low-density a-InGaZnO₄ (ρ = 5.24 g/cm³), O atom (bonded to 4 In at 2.11 to 2.38 Å), defect-free, quenched sample 2; HSE06 on r2SCAN geometries (remark: such values missed their lab check; a learned potential made the glass); quadrupole coupling C_Q of ¹⁷O 2.89 MHz
(2×1) Si(100) with one chlorine atom chemisorbed on each atom of the surface dimers, etch step (*Si)2(*SiCl)SiCl + HF(g) → (*Si)2SiClF + *SiHCl (HF breaking the Si-Si dimer bond), 1.18 nm² cell; HSE06-D3(BJ)//r2SCAN+rVV10 (remark: not checked against measurements); adsorption energy before reaction (negative if bound) -0.13 eV; reaction energy (from the separated reactants to the product) -0.42 eV
(111)-oriented CoSi₂ with a bare surface ending in the atomic planes Si, Co, Si, surface Co atom (bonded to 7 Si, and to Mg of the adsorbate; 0.6 Å below the adsorbate-free surface's top heavy atom) beside intact adsorbed MgCp2, coverage 0.91 per nm²; r2SCAN+rVV10 (remark: partly dissociated, with a bond stretched by over 18%); shortest bond length Co-Si 2.24 Å; longest bond length Co-Si 2.36 Å; bond length Co-Mg (to the adsorbate) 2.52 Å
decomposition of adsorbed cyclo[CH(SiI₃)CHCHCHCH] to adsorbed cyclo[CH(SiI₂)CHCHCHCH] and adsorbed I on Si-terminated tetragonal MoSi₂(112); harmonic transition-state theory on RPBE//rev-vdW-DF2 (remark: the barrier may be too low, as DFT didn't follow the whole path); log10 of the forward rate constant in s⁻¹ (200 °C) 7.4; log10 of the forward rate constant in s⁻¹ (300 °C) 8.4; log10 of the forward rate constant in s⁻¹ (400 °C) 9.1; log10 of the reaction probability per collision from the gas (300 °C) -7.2
the reaction TiBr* → Ti* + Br* on Si-terminated C54-TiSi2(111) precovered with 8.8 Si per nm², 1.36 nm² cell; rev-vdW-DF2 (remark: this method puts whole depositions too far uphill); reaction energy (each species adsorbed separately) 0.82 eV
gas-phase reaction MoF5(OMe) → MoF5 + OMe; r2SCAN-D4//PBE0-D3(BJ) (remark: not checked against measurements); bond dissociation enthalpy at 298 K 288.1 kJ/mol
Ni occupying Al sites at a symmetric tilt boundary in CsCl-type RuAl (Σ = 5, boundary plane (310), tilt axis [001]), 3.55 solute atoms per nm²; PBEsol (remark: the functionals differ on the solute's moment); magnetic moment of the Ni solute 0.00 μB
niobium (Im3̄m, cubic), free-standing [100] nanowire (d = 1.32 nm), 25 atoms per repeat; RPBE on rescaled r2SCAN geometries (remark: functionals differ widely on its moments); largest atomic magnetic moment 0.00 μB